Within HSE06 hybrid DFT, chlorine substituting for iodine in cubic IORb3 [Pm-3m] (1 out of 7) (remark: doubtful: it includes the strain energy of another functional's geometry) is found to have a ΔE_sub of -0.42 eV. Copper substituting for iron in cubic perovskite FeO3Sr (1 out of 8) was studied in DFT-LDA (remark: doubtful: it includes the strain energy of another functional's geometry), where its ΔE_sub equals 2.91 eV. Within N12, Al substituting for Zn in NbPt9Zn2 [P4/mmm] (1 in 4) is found to have a ΔE_sub of -1.32 eV. Fe substituting for Ti (site 1 of 2) in CrTiHfN3 [Cm] (1 in 6) was studied in r2SCAN meta-GGA, where its ΔE_sub equals 3.16 eV. Gallium substituting for indium in hexagonal FeIn2Y6 [P-62m] (1 out of 6) was studied in HSE06 hybrid DFT (remark: doubtful: it includes the strain energy of another functional's geometry), where its ΔE_sub equals 0.01 eV. Au substituting for Ni in CoNi2Cu3Al6 [Cmmm] (1 in 4) was studied in DFT (PBEsol), where its ΔE_sub equals 1.00 eV. Gallium substituting for arsenic in hexagonal AsAu2Ba2Sn [P-6m2] (1 out of 4) was studied in HSE06 hybrid DFT (remark: doubtful), where its ΔE_sub equals 1.34 eV. Sc substituting for Ti (14-fold site) in Ti [P6/mmm] (1 in 36) was studied in r2SCAN meta-GGA, where its ΔE_sub equals 0.26 eV. Within DFT (PBEsol), palladium substituting for iridium (next to 3 Co and 9 Ir) in monoclinic CoIr3 [C2/m] (1 out of 27) is found to have a ΔE_sub of 0.34 eV. Within DFT-LDA, Bi substituting for Ge (next to 4 Si) in SiGe [Imm2] (1 in 16) (remark: doubtful: it includes the strain energy of another functional's geometry) is found to have a ΔE_sub of 1.46 eV. Within PET-MAD-S 1.6 (machine-learned potential), Sn substituting for Ge in Ag2HgGeSSe3 [Cm] (1 in 4) is found to have a ΔE_sub of -0.24 eV. Sulfur substituting for nitrogen (next to 1 Ge and 2 Si) in orthorhombic GeN2OSi [Pmm2] (1 out of 16) was studied in r2SCAN+D3(BJ)-ATM, where its ΔE_sub equals 2.40 eV.